Compound & Case & Theory & Remark & ΔE$_{ads}$ relative to the clean surface (positive = weaker adsorption) [eV] \\
\hline
CH$_3$OH adsorbed on Mo(110) with a precoverage of 2.9 (CH$_3$)$_3$CN nm⁻² & surface cell area 1.75 nm² & rev-vdW-DF2 & this method missed its lab check on clean surfaces; the clean surface's cell may differ in width & 0.37 \\
Al(CH3CH(CH2)CH3)3 adsorbed on Al-terminated RuAl(100) precovered with 2.5 (Cp) per nm² & surface cell area 1.61 nm² & r²SCAN+rVV10//rev-vdW-DF2 & the same calculation in rev-vdW-DF2 missed its lab check on clean surfaces; it binds differently on the clean surface & 0.81 \\